First-principles data

Crystal, Space group, System, Functional, Remark, Work function [eV]
(100) ScCaSe₂ surface, P4/nmm, 9.9 Å thick layer, r2SCAN meta-GGA, -, 2.69
(001) Ni₂ScGe₃ surface, I4/mmm, 11.9 Å thick layer, HISS, -, 5.26
PrCu2Ge2, I4/mmm, "(100) surface, 4.1 Å film", DFT (PBEsol), -, 4.09
Nb₂NiS₄Se₂, -, "point defect Te_S (next to 3 Nb) in a sheet, 1 out of 12", r2SCAN meta-GGA, doubtful, 5.36
(110) Zn₄Pt₅Sc surface, P4/mmm, 8.2 Å thick layer, r2SCAN meta-GGA, -, 4.45
(112̄0) ZnLa₃N surface, R3̄c, 3.5 Å thick layer, r2SCAN meta-GGA, -, 2.60
(112̄0) IrBa surface, P6₃/mmc, 5.3 Å thick layer, HSE06 hybrid DFT, doubtful, 1.61
(100) BiMg₈ surface, I4/mmm, 9.7 Å thick layer, optB86b-vdW, -, 3.64
Sc2TeS, P63/mmc, "(11-20) surface, 3.8 Å film", DFT (PBEsol), -, 3.88
(110) CoV₈ surface, I4/mmm, 12.3 Å thick layer, GAM, -, 4.65
(112̄0) GaCu₄Te₅ surface, R3m, 4.2 Å thick layer, optB88-vdW, doubtful, 5.33
PdNiCu4, P4/mmm, "(101) surface, 10.2 Å film", WC, -, 4.52